DFT results

fluorinated monoclinic HfO2(-111), with 18.3 F per nm², reaction Hf* + 4 F* + 3 Hacac(g) → Hf vacancy + HfF(acac)3(g) + 3 HF(g) at a top Hf atom (originally bonded to 6 F; already out on the surface, 6.3 Å from its lattice site), in a rebuilt form of the surface, 1.31 nm² cell | RPBE//r²SCAN+rVV10 (remark: r2SCAN+rVV10 missed its lab check on which materials etch; the surface has many rebuilt forms, and lower ones may exist; the surface is metastable, as it has a lower form) | overall reaction energy per atom removed 1.88 eV
interstitial Ir in amorphous Ga2O3, ensemble mean over amorphous models, lowest-energy site in each | r2SCAN (remark: not checked against measurements; a learned potential made the glass; charge or spin leaves the guest in some cells) | transition level above valence band (+1/-1) 2.55 eV
rock-salt magnesia, Cu_Mg center, charge 0, spin 1/2, about D4h symmetry, nucleus: Cu with 6 O at 2.03 to 2.16 Å, part of the defect and with the most spin | DD-PBE0 on HSE06 geometries (remark: transition-metal guests' couplings missed their lab check; the orbital term is left out, and may be large) | axial ⁶³Cu hyperfine coupling b (A∥ = a + 2b) 316 MHz
gas-phase reaction of IrH(PF3)3 with SiH2Cl2 giving the oxidative-addition product IrH(SiH2Cl)Cl(PF3)3 | ωB97X-D3(BJ) (remark: the path may end in a higher isomer of the product) | reaction entropy at 298 K and 1 bar -194.6 J/(mol K) | zero-point contribution to the reaction enthalpy 7.3 kJ/mol
clean (0001) surface of β-Si3N4, N atom (in C6H18N3Si; bonded to 2 C and Si, and to Si of the surface; N-C 1.49 to 1.50 Å, N-Si 2.02 Å, N-surface Si 1.81 Å) of reacted SiH(NMe2)3 (split into C6H18N3Si (on N and Si) and H (on N)), adsorption density 0.67 nm⁻² | r²SCAN ΔSCF on r²SCAN+rVV10 geometries (remark: not checked against measurements; the surface is metastable, as it has a lower form; other products may be lower) | core-level N 1s binding-energy shift (relative to N bonded to 2 C and Si in gaseous SiH(NMe2)3) 1.84 eV | initial-state part of the N 1s shift (relative to N bonded to 2 C and Si in gaseous SiH(NMe2)3) 3.26 eV | final-state (screening) part of the N 1s shift (relative to N bonded to 2 C and Si in gaseous SiH(NMe2)3) -1.42 eV
second transition state in the aqueous cleavage of the Ge-O bond of Ge(OH)3-OSiH3 (a cluster model of SiGe's oxide) by HF, 1 further explicit water, etchant at 1 mol/L, associative path; at this point: 2 H transfers | ωB97M-V/SMD//B3LYP-D4 | Ge-O Wiberg bond order (bond to the leaving group) 0.56 | intrinsic atomic orbital charge on the central Ge 1.77 e | intrinsic atomic orbital charge on the leaving O -0.99 e
isolated Br atom on free-standing graphene containing a 21.8° tilt GB composed of five- and seven-membered rings | HSE06-D3(BJ) on r²SCAN+rVV10 geometries (remark: barely checked against measurements; a lower site may be missing) | binding energy (at its deepest site, against the free atom, positive if bound) 0.63 eV | energy relative to ½ Br2 (at its deepest site) 0.52 eV | energy relative to an adatom on the pristine sheet (at its deepest site) -0.04 eV
amorphous SiO2 with 1.4 free OH per nm², one impact of a neutral 25 eV Ne atom, incident along the normal, on a line that passes 0.34 Å from O 0.6 Å below the top and 1.46 Å from Si 1.2 Å below the top, slab at 0 K | r²SCAN+rVV10 on r²SCAN geometries (remark: not checked against measurements; one trajectory, not a mean; a learned potential made the glass) | lasting energy change (of the relaxed slab and whatever left it, at rest, over the untouched slab and the free projectile) 1.65 eV
ClF3 adsorbed on bare Al(111), coverage 0.91 per nm², reacted: split into Cl (on Al) and 3 × F (on Al), 3 Cl-F bonds opened | r²SCAN+rVV10 | work function change on adsorption 0.69 eV
pristine In0.5Ga0.5As (110) facet, surface As atom (bonded to 2 Ga and In, and to O of the adsorbate; 0.5 Å below the adsorbate-free surface's top heavy atom) beside reacted H2O2 (split into OH (on As) and OH (on Ga)), adsorption density 0.69 nm⁻² | HSE06 ΔSCF on r²SCAN+rVV10 geometries (remark: its lab check passed, but had no case like this; the alloy is an ordered stand-in; other products may be lower) | core-level As 3d5/2 binding-energy shift (relative to the substrate's own line) 1.23 eV
Cu(hfac)(cod) adsorbed on Al-terminated θ-CuAl2(001) precovered with 3.8 C2H5 per nm², 1.83 nm² cell, cod: 1,5-cyclooctadiene, hfac: hexafluoroacetylacetonate | optB88-vdW//rev-vdW-DF2 (remark: a rough estimate, and no saddle; the path's top lies elsewhere) | energy to press the molecule through the layer, relative to the gas 0.07 eV
aqueous oxidation of the Si-H bond of Si(SiH3)2F-H (a cluster model of silicon) by H2O2 with F⁻, extra explicit H2O: 3, etchant: 1 M and preassociated, oxidation: multistep | r²SCAN-D4/SMD//B3LYP-D4 (remark: this method missed its lab check) | Gibbs energy barrier at 25 °C (largest rise from the reactants or any minimum reached first, even off the path) 31.3 kJ/mol | log10 of the Eyring rate per bond in s⁻¹ (25 °C, 1 mol/L of preassociated etchant) 7.3